Simulation summary

Compound	Space group	Functional	Energy of formation [eV per atom]
C7Si5	C2	GGA-PBEsol	0.30